DFT results

Calculations on the (110) surface of ZrAu2Ga (Fm-3m) (7.0 Å film) with HSE (remark: doubtful) yield a N(E) within ~0.2 eV of EF of 0.469 states/eV per atom.
Calculations on BaAg3In(100) (No. 107) (film thickness 5.0 Å) with HSE yield a N(E) within ~0.2 eV of EF of 0.508 states/eV per atom.
With r²SCAN, we obtain for the (11-20) surface of Ni3C (P6322) (6.8 Å film) a N(E) within ~0.2 eV of EF of 0.714 states/eV per atom.
Calculations on SrIr4Ga2Ge4(001) (No. 121) (film thickness 4.5 Å) with r²SCAN yield a N(E) within ~0.2 eV of EF of 0.832 states/eV per atom.
With HSEsol, we obtain for a slab model of the (10-10) surface of Mg5Bi (~8 Å thick ({11-20} of the parent hexagonal lattice), outermost Mg replaced by Cd) a N(E) within ~0.2 eV of EF of 0.340 states/eV per atom.
Calculations on CaCuSn (P4/nmm) with r²SCAN yield a N(E) within ~0.2 eV of EF of 0.462 states/eV per atom.
With HSE, we obtain for Au5Cu2(110) (No. 15) (film thickness 8.9 Å) (remark: doubtful) a N(E) within ~0.2 eV of EF of 0.205 states/eV per atom.
Calculations on BaCaZnIn(110) (No. 216) (film thickness 5.5 Å) with r²SCAN yield a N(E) within ~0.2 eV of EF of 0.914 states/eV per atom.
With r²SCAN+D3(BJ)-ATM, we obtain for Ag3SiTe4 (No. 121) a N(E) within ~0.2 eV of EF of 0.642 states/eV per atom.
Calculations on Sc5TiIn6(001) (No. 71) (film thickness 6.6 Å) with vdW-DF yield a N(E) within ~0.2 eV of EF of 1.104 states/eV per atom, a spin polarization near EF of 13.81 % and a largest local magnetic moment (spin contribution) of 1.217 μB.
Calculations on Ni2AlP(010) (No. 14) (film thickness 13.6 Å) with GGA-PBEsol yield a N(E) within ~0.2 eV of EF of 0.424 states/eV per atom.
With r²SCAN+SOC, we obtain for W6Mo(100) (No. 139) (film thickness 7.9 Å) a N(E) within ~0.2 eV of EF of 0.871 states/eV per atom.